First-principles data

According to DFT (r2SCAN), Re at the Si position (site 6 of 8) in 24R-SiC (12.5% Re) (remark: doubtful: the moment doesn't fit the electron count, so bands are partly filled on this k-mesh) has a net spin magnetisation per cell of 0.826 μ_B and a largest local magnetic moment (spin contribution) of 0.369 μ_B.